1. alpha-LaB3O6, electrons in the conduction band: HSE06 with spin–orbit coupling 600 K Seebeck coefficient when doped to 1e+18 carriers per cubic centimeter -759 uV/K, 600 K Seebeck coefficient when doped to 1e+19 carriers per cubic centimeter -561 uV/K, 600 K Seebeck coefficient when doped to 1e+20 carriers per cubic centimeter -363 uV/K, 600 K Seebeck coefficient when doped to 1e+21 carriers per cubic centimeter -170 uV/K
2. rhombohedral SrNiF6 (strontium nickel fluoride) (R-3m), p-type conduction: HSE06 with spin–orbit coupling 600 K Seebeck coefficient when doped to 1e+18 carriers per cubic centimeter 759 uV/K, 600 K Seebeck coefficient when doped to 1e+19 carriers per cubic centimeter 561 uV/K, 600 K Seebeck coefficient when doped to 1e+20 carriers per cubic centimeter 364 uV/K, 600 K Seebeck coefficient when doped to 1e+21 carriers per cubic centimeter 180 uV/K